Computed values

Formula & Space group & Theory & Result \\
\hline
C26H24N2O4 & P-1 & r2SCAN+rVV10 & formation enthalpy -0.2 eV per atom \\
SrNi2Pt & R-3m & r2SCAN & real part ε1 of the complex permittivity for 633 nm light -2.5; imaginary permittivity ε″ at 633 nm 11 \\
MnIn2Se2S2 & R3m & r2SCAN+rVV10 & bulk-to-shear modulus ratio 3.62; longitudinal wave velocity 3.80 km/s; shear wave velocity 1.71 km/s; mean sound velocity vm 1.93 km/s; Debye temperature (ΘD) 198 K; theoretical minimum κL 0.48 W/mK \\
ScZnGa & P6_3/mmc & r2SCAN & bulk modulus B 91 GPa \\